Simulation summary

With HSE06, we obtain for a gallium substitutional on magnesium in MgO (magnesium oxide) in Fm3̄m, cubic (charge 0, spin 1/2, about Oh symmetry, nucleus: Mg with 6 O at 2.06 to 2.11 Å, 4.24 Å from the atom with the most spin, mean of 6 alike) (remark: this charge is never the stable one) a magnesium-25 quadrupole coupling constant eQV_zz/h of -2.12 MHz, a ηQ of 0.00, a net unpaired spin inside the atomic Voronoi polyhedron of 0.009 electrons, an atomic s spin population ρs (PAW sphere) of 0.003 electrons, a spin-up minus spin-down p occupation in the atom's PAW sphere of 0.002 electrons and a d-orbital spin population in the atom's PAW sphere of 0.001 electrons. With r2SCAN on HSE06 geometries, we obtain for a fluorine substitutional on oxygen adjacent to a magnesium substitutional on titanium in tetragonal strontium titanate (charge 0, spin 1/2, on the O site with 4 Sr and 2 Ti at a mean 2.49 Å, about C1 symmetry, nucleus: Mg with 5 O at 1.99 to 2.04 Å and 1 F at 2.02 Å, part of the defect, 2.04 Å from the atom with the most spin) (remark: this charge is never the stable one; some of the distortion may be the host's own) a magnesium-25 quadrupole coupling constant eQV_zz/h of 4.28 MHz and a net unpaired spin inside the atomic Voronoi polyhedron of -0.004 electrons. With HSE06, we obtain for a gallium substitutional on silicon adjacent to a magnesium substitutional on silicon in 4H-silicon carbide (4H polytype, charge 0, spin 3/2, on the hexagonal site of Si and the quasi-cubic site of Si, about Cs symmetry, nucleus: Mg with 4 C at 2.08 to 2.17 Å, part of the defect, 2.08 Å from the atom with the most spin) a magnesium-25 quadrupole coupling constant eQV_zz/h of -3.18 MHz, a ηQ of 0.69, a net unpaired spin inside the atomic Voronoi polyhedron of 0.149 electrons, an atomic s spin population ρs (PAW sphere) of -0.011 electrons, a spin-up minus spin-down p occupation in the atom's PAW sphere of 0.056 electrons and a d-orbital spin population in the atom's PAW sphere of 0.021 electrons. With DD-PBE0 on HSE06 geometries, we obtain for a carbon substitutional on boron adjacent to a magnesium substitutional on boron in h-boron nitride in P6₃/mmc, hexagonal (at the measured lattice, charge -1, spin 1/2, about C1 symmetry, nucleus: Mg with 4 N at 1.88 to 2.23 Å, part of the defect, 2.75 Å from the atom with the most spin) (remark: this charge is never the stable one) a magnesium-25 quadrupole coupling constant eQV_zz/h of 9.06 MHz and a net unpaired spin inside the atomic Voronoi polyhedron of 0.023 electrons. With HSE06, we obtain for a magnesium substitutional on hafnium adjacent to a tungsten substitutional on hafnium in m-hafnium oxide (charge -2, spin 1, about C1 symmetry, nucleus: Mg with 6 O at 2.03 to 2.25 Å, part of the defect, 3.16 Å from the atom with the most spin) a magnesium-25 quadrupole coupling constant eQV_zz/h of 3.70 MHz, a ηQ of 0.09, a net unpaired spin inside the atomic Voronoi polyhedron of 0.002 electrons and an atomic s spin population ρs (PAW sphere) of 0.001 electrons.